Compound	Symmetry	Functional	Net magnetic moment [μB/atom]
NiFe₅O₆F₂	R-3m, No. 166	r2SCAN	0.43